Simulation summary

optB88-vdW//rev-vdW-DF2 predicts that SiClF3* → SiF3* + Cl* on Si/Ti-terminated Ti5Si3(0001) (remark: the same calculation in rev-vdW-DF2 missed its lab check; the program warned about an electronic state) has a reaction barrier measured from the adsorbed reactant of 0.42 eV and an apparent activation energy relative to the gas-phase reactant of -1.44 eV.

rev-vdW-DF2//r2SCAN+rVV10 predicts that the reaction CBr4(g) → CBr3* + Br* (dissociative adsorption; CBr3 goes to the Sb atom and Br to the In atom) at two bonded surface atoms (bare In and bare Sb) on clean InSb(110) (1.80 nm² cell) (remark: r2SCAN+rVV10 missed its lab check on barriers; its electronic state is in doubt) has an activation barrier relative to an intermediate of 0.57 eV, an ETS relative to separated reactants of -0.13 eV and a reverse reaction barrier of 1.88 eV.